First-principles data

* TaWSSe3 (space group P3m1), +0.75% biaxial strain in the (0001) plane: PBE+D3(BJ) lattice parameter a 3.343 Å, cell length c 12.52 Å, crystal density 8.683 g/cm³, average nearest-neighbour interatomic distance 2.529 Å, shortest W nearest-neighbour distance 2.440 Å, first-shell W bond distance (max.) 2.557 Å